Calculated properties

Formula; Space group; System; Method; net magnetization [μ_B/atom]; expt.
MnFe2Pt4Ni5; Pmmm; -; DFT-r2SCAN; 1.32; -
C14 HfFe2; P63/mmc; at 15 GPa; RPBE; 0.96; HfFe2 (MgCu2 type, Fd-3m) at ambient pressure: saturation moment per atom = 0.973 μB
Mn2PI; R-3m; on the lattice of Mn2PBr; DFT-PBE; 1.23; -
MnHg3; P4/mmm; -; vdW-DF2; 0.00; -
BiMnF6; Cmme; -; DFT-r2SCAN; 0.00; -
Co2Pt2SnSb; R3m; -; SCAN; 0.68; -
Fe2CoPdNi4; Pmmm; -; SCAN; 1.40; -
nickel monoxide; R-3m; +3% uniaxial strain along [11-20]; mBJ; 0.00; -
Pb2Mn3O8; R-3m; -; DFT-r2SCAN; 0.69; -
Ba2Sc2MnO6; I4/mmm; -; DFT-PBE; 0.35; -
Fe2PtPd; Cmmm; -; DFT (LDA); 1.61; -
FeHg3OF6; P6_3mc; -; PBE+U; 0.00; -